| Compound | Symmetry | Method | Theoretical excess of the least direct gap over the band gap, by the optimally tuned hybrid [eV] |
|---|---|---|---|
| Ca3Bi2Cl12 | P312 | an optimally tuned hybrid (PBE-based, with a spin-orbit correction) | 0.08 |